DFT results

We ran r2SCAN+rVV10 on the etch step (*Si)2(*SiH)Si(OH) + H2O(g) → (*Si)2Si(OH)2 + *SiH2 (H2O breaking the Si-Si dimer bond) on (2×1)-reconstructed Si(100) carrying one H on every dimer atom (1.18 nm² supercell) (remark: this method missed its lab check on barriers) and found that its E(TS) − E(adsorbed state) is 1.34 eV, its transition-state energy vs. reactants at infinite separation is 0.89 eV and its E_b,rev is 2.01 eV.
When the reaction O-H* + HfCp(NMe2)3 → O-Hf(NMe2)3* + CpH (HfCp(NMe2)3 = (cyclopentadienyl)tris(dimethylamido)hafnium) on amorphous SiO2 surface bearing 4.1 OH groups per nm² (surface cell area 1.45 nm²) is calculated with r2SCAN+rVV10 (remark: this method missed its lab check on barriers; a lower path may exist; one patch of a glass that a learned potential made; the slab has a lower form), the surface reaction barrier starting from the adsorbed state is 1.40 eV and the E_TS − E(separated reactants) is 0.10 eV.